First-principles data

[GAM] Co3 O3 S2 Sr2 (space group #55) (remark: not the ground state): density of states within about 0.4 eV of the Fermi level = 0.693 states/eV per atom, spin polarisation near the Fermi level = -73.58 %, largest spin moment on one atom = 2.270 μB
[HLE17] BiTlF6 (space group Fm-3m), -2.4% uniaxial strain along [001]: electron effective mass = 0.50 m_e
[r2SCAN-L] As1 Ba1 P1 Ru2 (space group #107): density of states within about 0.2 eV of the Fermi level = 0.364 states/eV per atom
[r2SCAN] BaPtTeS6 (space group P312): electron effective mass = 0.71 m_e
[PBEsol] Hf1 In5 Rh1 (space group #123): density of states within about 0.2 eV of the Fermi level = 0.415 states/eV per atom, shear modulus (Hill average) = 36.62 GPa, Young's modulus (Hill average) = 97.35 GPa, elastic constant C11 = 152.9 GPa, elastic constant C12 = 51.13 GPa, elastic constant C13 = 74.91 GPa
[MACE-MPA-0 (machine-learned potential)] Ca1 Rh2 Sn7 (space group #139): formation energy = -0.39 eV/atom
[N12] C12H12Cl4AgN2 (space group P-1) (remark: doubtful: a missing or small moment may come from starting with too little spin, or none): density of states within about 0.4 eV of the Fermi level = 0.083 states/eV per atom
[rVV10] MnNb2S4Se2 (space group P3m1), spins ferromagnetic: density of states within about 0.4 eV of the Fermi level = 0.626 states/eV per atom, spin polarisation near the Fermi level = -14.34 %, largest spin moment on one atom = 2.554 μB
[HSE06] GeSiC (space group Ima2), at 3 GPa: calculated band gap = 0.00 eV
[HSE06@PBE] Ge3 Se3 Sn1 Te1 (space group #6): calculated band gap = 0.90 eV
[Hartree-Fock] C₁₀H₁₄MgN₄O₈ (space group #2), at a pressure of 2 GPa: calculated band gap = 11.67 eV
[rev-vdW-DF2] ZnSc2GeO6 (space group P-3m1): lowest optical phonon at the zone centre (negative if imaginary) = 48.24 cm⁻¹